Formula  Space group  Functional  Bulk modulus [GPa]
Sc3Hf2ZrN6  C2/m  PET-OMat-S (machine-learned potential)  219
ScTiCu4Al2  I4_1/amd  MACE-MPA-0 (machine-learned potential)  121